Calculated properties

Within r²SCAN+U, ThU8O18 (P-1) is found to have a theoretical band gap with SOC of 1.22 eV.